DFT results

compound; case; theory; remark; result
amorphous mixed oxide of indium, gallium and zinc in the atomic proportions 4:1:1; "In atom (bonded to 6 O; 3.80 Å from the defect) at an O vacancy (charge 0; the missing O was bonded to 4 In; nearest metals In at 1.8 Å, In at 2.0 Å, In at 2.4 Å, In at 2.7 Å and In at 3.6 Å)"; HSE06 on r2SCAN geometries; "such values missed their lab check, which had only other elements; a learned potential made the glass; it may ionize in a larger cell"; ¹¹⁵In C_Q 117 MHz
amorphous mixed oxide of indium, gallium and zinc in the atomic proportions 3:2:1; In atom (bonded to 5 O at 2.11 to 2.21 Å), quenched sample no. 6, free of defects; DFT-r2SCAN; "such values missed their lab check, which had only other elements; a learned potential made the glass; the sign means little, as η is near 1"; "¹¹⁵In C_Q -145 MHz; EFG asymmetry parameter η 0.95"
amorphous mixed oxide of indium, gallium and zinc in the atomic proportions 3:1:1; In atom (bonded to 6 O at 2.12 to 2.31 Å), quenched sample no. 5, free of defects; DFT-r2SCAN; "such values missed their lab check, which had only other elements; a learned potential made the glass"; "¹¹⁵In C_Q 172 MHz; EFG asymmetry parameter η 0.57"
amorphous ternary oxide containing indium and zinc in a mole ratio of 2 to 1; "In atom (bonded to 6 O; 3.79 Å from the defect) at an O vacancy (charge +2; the missing O was bonded to 3 In; nearest metals In at 2.0 Å, In at 2.5 Å, In at 3.4 Å, In at 3.5 Å and In at 3.7 Å)"; HSE06 on r2SCAN geometries; "such values missed their lab check, which had only other elements; a learned potential made the glass"; ¹¹⁵In C_Q -131 MHz
In2O3 in the amorphous state; "In atom (bonded to 6 O; 2.86 Å from the defect) at interstitial H (charge -1; as a hydroxyl; nearest metals In at 2.6 Å, In at 2.7 Å, In at 2.8 Å, In at 2.8 Å and In at 2.9 Å)"; DFT-r2SCAN; "such values missed their lab check, which had only other elements; a learned potential made the glass; metals trap two of the electrons, and in HSE06 such forms are almost never as stable as charge +1; includes a lasting rearrangement of the glass"; "¹¹⁵In C_Q -101 MHz; EFG asymmetry parameter η 0.50"
amorphous mixed oxide of indium, gallium and zinc in the atomic proportions 10:1:1; "In atom (bonded to 5 O; 2.94 Å from the defect) at an O vacancy (charge +2; the missing O was bonded to 3 In and 1 Zn; nearest metals In at 2.0 Å, Zn at 2.2 Å, In at 2.2 Å, In at 2.9 Å and Zn at 3.1 Å)"; DFT-r2SCAN; "such values missed their lab check, which had only other elements; a learned potential made the glass; includes a lasting rearrangement of the glass"; "¹¹⁵In C_Q -197 MHz; EFG asymmetry parameter η 0.60"
amorphous In-Zn oxide (In:Zn = 1:1); "In atom (bonded to 5 O and 1 H; to 6 O without the defect; 1.96 Å from the defect) at an O vacancy holding one H (charge +1; as H on metal; the missing O was bonded to 3 In; nearest metals In at 1.9 Å, In at 2.3 Å, In at 2.6 Å, Zn at 3.3 Å and Zn at 3.3 Å)"; HSE06 on r2SCAN geometries; "such values missed their lab check, which had only other elements; a learned potential made the glass; includes a lasting rearrangement of the glass"; ¹¹⁵In C_Q 95 MHz
amorphous In-Ga oxide (In:Ga = 3:1); "In atom (bonded to 6 O; 3.51 Å from the defect) at an O vacancy (charge +2; the missing O was bonded to 3 In and 1 Ga; nearest metals In at 2.1 Å, Ga at 2.4 Å, In at 2.5 Å, In at 2.7 Å and Ga at 3.3 Å)"; HSE06 on r2SCAN geometries; "such values missed their lab check, which had only other elements; a learned potential made the glass"; ¹¹⁵In C_Q -241 MHz
amorphous ternary oxide containing indium and gallium in a mole ratio of 2 to 1; "In atom (bonded to 4 O and 1 H; to 5 O without the defect; 1.90 Å from the defect) at an O vacancy holding one H (charge -1; as H on metal; the missing O was bonded to 2 In and 1 Ga; nearest metals Ga at 1.8 Å, In at 2.0 Å, In at 2.4 Å, In at 3.4 Å and In at 3.5 Å)"; LAK on r2SCAN geometries; "such values missed their lab check, which had only other elements; a learned potential made the glass; it may ionize in a larger cell; metals trap two of the electrons, and in HSE06 such forms are almost never as stable as charge +1; includes a lasting rearrangement of the glass"; ¹¹⁵In C_Q 277 MHz
amorphous In-Ga oxide (In:Ga = 1:2); "In atom (bonded to 6 O; 3.36 Å from the defect) at interstitial H (charge -1; as H on metal; nearest metals In at 1.8 Å, Ga at 1.9 Å, Ga at 2.6 Å, In at 2.7 Å and Ga at 3.2 Å)"; HSE06 on r2SCAN geometries; "such values missed their lab check, which had only other elements; a learned potential made the glass; usually not the lowest form at this charge"; ¹¹⁵In C_Q -248 MHz
amorphous mixed oxide of indium, gallium and zinc in the atomic proportions 1:4:1; In atom (bonded to 6 O at 2.09 to 2.60 Å), quenched sample no. 4, free of defects; HSE06 on r2SCAN geometries; "such values missed their lab check, which had only other elements; a learned potential made the glass"; ¹¹⁵In C_Q 252 MHz
amorphous ternary oxide containing indium and gallium in a mole ratio of 1 to 1; "In atom (bonded to 4 O; to 5 O without the defect; 2.63 Å from the defect) at an O vacancy (charge +2; the missing O was bonded to 3 In and 1 Ga; nearest metals In at 2.3 Å, Ga at 2.4 Å, In at 2.6 Å, In at 2.8 Å and In at 3.8 Å)"; HSE06 on r2SCAN geometries; "such values missed their lab check, which had only other elements; a learned potential made the glass"; ¹¹⁵In C_Q 273 MHz
amorphous mixed oxide of indium, gallium and zinc in the atomic proportions 1:1:2; "In atom (bonded to 5 O; 3.69 Å from the defect) at interstitial H (charge -1; as H on metal; nearest metals Ga at 1.7 Å, Zn at 2.2 Å, In at 2.2 Å, Zn at 2.8 Å and In at 3.1 Å)"; HSE06 on r2SCAN geometries; "such values missed their lab check, which had only other elements; a learned potential made the glass; usually not the lowest form at this charge"; ¹¹⁵In C_Q 282 MHz
amorphous mixed oxide of indium, gallium and zinc in the atomic proportions 5:1:3; "In atom (bonded to 5 O; 3.38 Å from the defect) at interstitial H (charge -1; as H on metal; nearest metals In at 1.8 Å, In at 1.9 Å, Zn at 2.7 Å, Zn at 3.4 Å and In at 3.4 Å)"; HSE06 on r2SCAN geometries; "such values missed their lab check, which had only other elements; a learned potential made the glass; usually not the lowest form at this charge; includes a lasting rearrangement of the glass"; ¹¹⁵In C_Q 190 MHz
amorphous mixed oxide of indium, gallium and zinc in the atomic proportions 2:3:1; "In atom (bonded to 6 O; 2.85 Å from the defect) at an O vacancy holding two H (charge +2; as one H on metal and a hydroxyl; the missing O was bonded to 1 In and 2 Ga; nearest metals Ga at 1.9 Å, In at 2.1 Å, Ga at 2.5 Å, In at 3.1 Å and Ga at 3.5 Å)"; LAK on r2SCAN geometries; "such values missed their lab check, which had only other elements; a learned potential made the glass"; ¹¹⁵In C_Q -253 MHz
amorphous In-Zn oxide (In:Zn = 5:1); In atom (bonded to 5 O at 2.12 to 2.22 Å), defect-free, quenched sample 4; DFT-r2SCAN; "such values missed their lab check, which had only other elements; a learned potential made the glass"; "¹¹⁵In C_Q 203 MHz; EFG asymmetry parameter η 0.87"